La10Ge3Sb3 (space group P-62m) / r2SCAN meta-GGA / Ge-site V_zz: 4.56 ×10²¹ V/m² / Ge quadrupolar asymmetry parameter η_Q: 0.87 / absolute value of the nuclear quadrupole coupling constant of germanium: 21.6 MHz / highest-frequency Ge NQR line: 3.37 MHz / Sb-site V_zz: 6.42 ×10²¹ V/m² / Sb quadrupolar asymmetry parameter η_Q: 0.31
Sc2Ti2Sb2N (space group I4/mmm) / r2SCAN meta-GGA / N-site V_zz: 2.45 ×10²¹ V/m² / N quadrupolar asymmetry parameter η_Q: 0.41 / absolute value of the nuclear quadrupole coupling constant of nitrogen: 1.21 MHz / highest-frequency N NQR line: 1.03 MHz
Tl3ScP2O8 (space group P-3m1) / r2SCAN meta-GGA / Sc-site V_zz: 1.21 ×10²¹ V/m² / Sc quadrupolar asymmetry parameter η_Q: 0.00 / absolute value of the nuclear quadrupole coupling constant of scandium: 6.45 MHz / highest-frequency Sc NQR line: 1.38 MHz / P-site V_zz: -1.78 ×10²¹ V/m² / P quadrupolar asymmetry parameter η_Q: 0.00
Cr2CaO4 (space group Pnma) / r2SCAN+U / Ca-site V_zz: 1.43 ×10²¹ V/m² / Ca quadrupolar asymmetry parameter η_Q: 0.95 / absolute value of the nuclear quadrupole coupling constant of calcium: 1.41 MHz / highest-frequency Ca NQR line: 0.273 MHz